DFT results

Crystal & Symmetry & Functional & Formation energy from the elements [eV/atom] \\
\hline
LaN2 & C2/c & r2SCAN+SOC & -1.05 \\